Computed values

Crystal  Symmetry  Case  Method  Remark  Result
Nb4C2PS  P-6m2  (11-20) surface, 6.6 Å film  GGA-PBE  -  mean density of states in a window of roughly ±0.2 eV centred on EF 0.708 states/eV per atom
AgInSn  P3m1, trigonal  (11-20) facet, 6.9 Å thin film  DFT-LDA  -  mean density of states in a window of roughly ±0.2 eV centred on EF 0.337 states/eV per atom
PdSn  Pnma, orthorhombic  (100) facet, 9.1 Å thin film  rev-vdW-DF2  -  mean density of states in a window of roughly ±0.2 eV centred on EF 0.396 states/eV per atom
CoGeNiSi  Pmc21, orthorhombic  (010) facet, 11.7 Å thin film  GGA-PBEsol  -  mean density of states in a window of roughly ±0.2 eV centred on EF 0.361 states/eV per atom
CoMo2  I4/mcm, tetragonal  (101) facet, 5.5 Å thin film  GGA-PBE  -  mean density of states in a window of roughly ±0.2 eV centred on EF 1.346 states/eV per atom
rocksalt niobium carbide  Fm-3m, cubic  (001) facet, 4.4 Å thin film  GGA-PBEsol  -  mean density of states in a window of roughly ±0.2 eV centred on EF 0.352 states/eV per atom
MoN2Ti  P-3m1, trigonal  (10-10) facet, 9.8 Å thin film  revPBE  -  mean density of states in a window of roughly ±0.2 eV centred on EF 0.467 states/eV per atom
Cu2Ge2La  I4/mmm, tetragonal  (100) facet, 4.2 Å thin film  GGA-PBEsol  doubtful  mean density of states in a window of roughly ±0.2 eV centred on EF 0.340 states/eV per atom
CaMn2PAs  P3m1  -  DFT-LDA  -  mean density of states in a window of roughly ±0.2 eV centred on EF 0.658 states/eV per atom; spin polarization near EF 15.88 %; max. atomic spin moment ms 1.646 μB
MnS2  Pa-3  (001) surface, 8.2 Å film  GGA-PBEsol  doubtful  mean density of states in a window of roughly ±0.2 eV centred on EF 0.461 states/eV per atom; spin polarization near EF -3.07 %; max. atomic spin moment ms 2.686 μB
HfNi2GaAs  I4mm  (100) surface, 3.8 Å film  GGA-PBEsol  -  mean density of states in a window of roughly ±0.2 eV centred on EF 0.578 states/eV per atom
FePd (iron palladium)  R-3m, rhombohedral  (11-20) facet, 6.8 Å thin film  GGA-PBE  -  mean density of states in a window of roughly ±0.2 eV centred on EF 0.965 states/eV per atom
NbPSe  Immm, orthorhombic  (001) facet, 18.6 Å thin film  GGA-PBE  -  mean density of states in a window of roughly ±0.2 eV centred on EF 0.505 states/eV per atom
FeMnNi2  P4/mmm, tetragonal  (110) facet, 3.7 Å thin film  GGA-PBE  doubtful  mean density of states in a window of roughly ±0.2 eV centred on EF 0.956 states/eV per atom; spin polarization near EF -49.84 %
CNV2  P4/mmm, tetragonal  -  DFT-LDA  -  mean density of states in a window of roughly ±0.2 eV centred on EF 0.610 states/eV per atom; avg. Fermi velocity vF 4.798 10⁵ m/s
CrB-type strontium monosilicide  -  (100) facet, 4.8 Å thin film  PBE+D3  -  mean density of states in a window of roughly ±0.2 eV centred on EF 1.276 states/eV per atom
NbO4W  Cmmm, orthorhombic  (010) facet, 10.5 Å thin film  DFT-LDA  -  mean density of states in a window of roughly ±0.2 eV centred on EF 0.479 states/eV per atom
Ru2CoNi3Al6  Cmmm  (010) surface, 12.5 Å film  GGA-PBEsol  -  mean density of states in a window of roughly ±0.2 eV centred on EF 0.447 states/eV per atom
bcc iron  Im-3m, cubic  (110) facet, 7.9 Å thin film  GGA-PBEsol  -  mean density of states in a window of roughly ±0.2 eV centred on EF 1.226 states/eV per atom; spin polarization near EF 21.69 %; max. atomic spin moment ms 2.417 μB
ZrTa4C5  C2/m  (100) surface, 18.3 Å film  GGA-PBEsol  -  mean density of states in a window of roughly ±0.2 eV centred on EF 0.329 states/eV per atom
AgCa  -  film, in (001) orientation,, ca. 14 Å thick, outermost silver exchanged for zinc  GGA-PBEsol  -  mean density of states in a window of roughly ±0.2 eV centred on EF 0.711 states/eV per atom
SeTeTi  P3m1, trigonal  2D slab, 5 ML  PBE+D3(BJ)  -  mean density of states in a window of roughly ±0.2 eV centred on EF 0.422 states/eV per atom
L12 PdPt3  -  (111) facet, 9.1 Å thin film  GGA-PBE  doubtful  mean density of states in a window of roughly ±0.2 eV centred on EF 1.868 states/eV per atom
Co2B (dicobalt boride)  I4/mcm, tetragonal  (101) facet, 7.9 Å thin film  GGA-PBEsol  -  mean density of states in a window of roughly ±0.2 eV centred on EF 1.204 states/eV per atom; spin polarization near EF -59.38 %; max. atomic spin moment ms 1.277 μB